When V3TeBr4Cl3 [P1] is calculated with r2SCAN+U+rVV10, the mean Bader basin volume (V) is 10.4 Å³, the mean Bader basin volume (Te) is 36.1 Å³, the mean Bader basin volume (Br) is 32.5 Å³ and the mean Bader basin volume (Cl) is 28.7 Å³.
We ran r2SCAN on calcium pyrotantalate (Ca₂Ta₂O₇) [P2₁] and found that its mean Bader basin volume (Ca) is 11.8 Å³, its mean Bader basin volume (Ta) is 9.2 Å³ and its mean Bader basin volume (O) is 14.1 Å³.
We ran r2SCAN+U on the rubidium lithium uranium bromide Rb₃Li₂UBr₉ [P3̄m1] and found that its mean Bader basin volume (Rb) is 32.1 Å³, its mean Bader basin volume (Li) is 4.0 Å³, its mean Bader basin volume (U) is 19.9 Å³ and its mean Bader basin volume (Br) is 42.2 Å³.
We ran r2SCAN on the cesium rubidium gold oxide Cs₄Rb₂AuO [Cm] and found that its mean Bader basin volume (Cs) is 57.5 Å³, its mean Bader basin volume (Rb) is 90.0 Å³, its mean Bader basin volume (Au) is 63.5 Å³ and its mean Bader basin volume (O) is 23.6 Å³.
We ran r2SCAN on the potassium iridium oxide K₂IrO₄ [C2/m] and found that its mean Bader basin volume (K) is 17.7 Å³, its mean Bader basin volume (Ir) is 11.4 Å³ and its mean Bader basin volume (O) is 13.9 Å³.
When the strontium copper arsenide SrCu₅As₃ [Cmcm] is calculated with r2SCAN, the mean Bader basin volume (Sr) is 18.9 Å³, the mean Bader basin volume (Cu) is 13.1 Å³ and the mean Bader basin volume (As) is 21.8 Å³.
We ran r2SCAN on KAsTeO₆ [P312] and found that its mean Bader basin volume (K) is 20.6 Å³, its mean Bader basin volume (As) is 6.0 Å³, its mean Bader basin volume (Te) is 8.8 Å³ and its mean Bader basin volume (O) is 15.3 Å³.
We ran r2SCAN on MgTi2Co2Ir2Al [P-4m2] and found that its mean Bader basin volume (Mg) is 4.8 Å³, its mean Bader basin volume (Ti) is 9.1 Å³, its mean Bader basin volume (Co) is 15.0 Å³, its mean Bader basin volume (Ir) is 25.7 Å³ and its mean Bader basin volume (Al) is 5.4 Å³.
When the manganese rhodium boride Mn₃Rh₅B₂ [P4/mbm] is calculated with r2SCAN, the mean Bader basin volume (Mn) is 10.8 Å³, the mean Bader basin volume (Rh) is 16.1 Å³ and the mean Bader basin volume (B) is 6.7 Å³.
We ran r2SCAN on the Mn-Cu-Ga-Al compound MnCuGaAl [Pmmm] and found that its mean Bader basin volume (Mn) is 13.2 Å³, its mean Bader basin volume (Cu) is 14.8 Å³, its mean Bader basin volume (Ga) is 16.1 Å³ and its mean Bader basin volume (Al) is 9.4 Å³.
When K3Ce2NpN6 [C2/m] is calculated with r2SCAN, the mean Bader basin volume (K) is 19.9 Å³, the mean Bader basin volume (Ce) is 17.6 Å³, the mean Bader basin volume (Np) is 14.8 Å³ and the mean Bader basin volume (N) is 16.5 Å³.
When La₆PtAs₂Se₃ [C2/m] is calculated with r2SCAN+rVV10, the mean Bader basin volume (La) is 23.0 Å³, the mean Bader basin volume (Pt) is 35.4 Å³, the mean Bader basin volume (As) is 34.3 Å³ and the mean Bader basin volume (Se) is 33.8 Å³.
When Sc₆Ge₂Te₃Se [C2/m] is calculated with r2SCAN, the mean Bader basin volume (Sc) is 12.0 Å³, the mean Bader basin volume (Ge) is 32.1 Å³, the mean Bader basin volume (Te) is 37.2 Å³ and the mean Bader basin volume (Se) is 30.6 Å³.
When the thallium tantalum oxide Tl₂Ta₂O₇ [Fd3̄m] is calculated with r2SCAN, the mean Bader basin volume (Tl) is 19.9 Å³, the mean Bader basin volume (Ta) is 9.0 Å³ and the mean Bader basin volume (O) is 13.1 Å³.
When the Ca-Ag compound Ca₄Ag₃ [R3̄m] is calculated with r2SCAN, the mean Bader basin volume (Ca) is 17.3 Å³ and the mean Bader basin volume (Ag) is 43.1 Å³.
We ran r2SCAN on KLi₃B₄O₈ [R3̄] and found that its mean Bader basin volume (K) is 19.1 Å³, its mean Bader basin volume (Li) is 3.2 Å³, its mean Bader basin volume (B) is 1.4 Å³ and its mean Bader basin volume (O) is 15.6 Å³.